DFT results

## L10 NiCu, -2.4% biaxial strain in the (001) plane, other dimensions held
EAM (force field) results
lowest Γ-point phonon frequency excluding acoustic modes (imaginary reported as negative): 193.7 1/cm

## Pb2HfTiO6 (P4mm)
r²SCAN results
remark: doubtful: it includes the strain energy of another functional's geometry
heat of formation: -2.64 eV/atom

## SnGeTe4, freestanding sheet
WC results
density of states within about 0.2 eV of the Fermi energy: 0.632 states/eV per atom

## Li2PbPSb (P4mm), on the lattice of Li2PbPAs
PBEsol results
calculated band-gap energy: 0.00 eV